Calculated properties

otherwise Br-covered Si(001)-2×1, reaction Si2H6(g) → Si2H5* + H* (dissociative adsorption) at the two atoms of one dimer (bare Si and bare Si), 2.36 nm² cell by HSE06-D3(BJ)//r2SCAN+rVV10 with a CCSD(T) cluster correction (remark: not checked against measurements) → adsorption energy before reaction (negative if bound) -0.64 eV, reaction energy (from the separated reactants to the product) -2.48 eV